Computed values

## laitakarite (Bi4Se3) (space group R-3m), O substituting for Se (3-fold site), 1 in 12
LDA results
remark: doubtful: it includes the strain energy of another functional's geometry
substitution energy: -1.03 eV

## MoBr4 (space group No. 12)
HISS results
largest spin moment on one atom: 0.937 μB

## Hf4SnS7Se3 (space group No. 156), neutral Vac_Hf center (site 4 of 4), 45-atom cell, from the pure elements
MACE-MPA-0+D3(BJ) (machine-learned potential) results
formation energy: 7.19 eV

## YScCSe (space group No. 160), (11-20) surface, 3.6 Å film
r²SCAN results
ionization potential: 3.84 eV

## Ba2CaPt7Al2 (space group No. 12), Ga_Al center, 1 in 6
optB88-vdW results
remark: doubtful: it includes the strain energy of another functional's geometry
substitution energy: 0.82 eV

## kesterite Cu2ZnSnSe4
r2SCANh results
computed gap between filled and empty levels: 0.640 eV

## TiRu2Ni3Al4 (space group No. 99), (110) surface, 8.4 Å film
HSE results
remark: doubtful: it includes the strain energy of another functional's geometry
surface energy: 2.07 J/m²

## Fr2AsCl5 (space group I4mm), Te substituting for Cl (site 2 of 2), 1 in 20
N12 results
remark: doubtful: it includes the strain energy of another functional's geometry
substitution energy: 2.82 eV

## PtSbAs (space group No. 198), (001) surface, 15.6 Å film
WC results
remark: doubtful: it includes the strain energy of another functional's geometry
surface energy: 1.03 J/m²

## CuSnZnMnSe4 (space group No. 5)
r²SCAN results
density of states within about 0.4 eV of the Fermi level: 0.195 states/eV per atom
spin polarisation near the Fermi level: -10.55 %
largest spin moment on one atom: 4.211 μB

## ScHfAg (space group No. 62), (001) surface, 12.0 Å film
rMS-RPBEl results
remark: doubtful: it includes the strain energy of another functional's geometry
surface energy: 2.02 J/m²

## Sc5RhPd4 (space group No. 123), (110) surface, 9.2 Å film
HSE results
remark: doubtful: it includes the strain energy of another functional's geometry
surface energy: 1.33 J/m²

## MnAl5 (space group P-62m)
PET-OMat-S (machine-learned potential) results
bulk modulus: 106 GPa

## YLu3Si4 (space group Cm)
r²SCAN results
transverse speed of sound in a polycrystal: 3.140 km/s
elastic Debye temperature: 378.4 K

## RbSrSb (space group P4/nmm)
GGA-PBEsol results
formation energy: -0.76 eV per atom

## Sc2CrF8 (space group C2/m), (110) surface, 10.2 Å film
N12 results
largest spin moment on one atom: 3.649 μB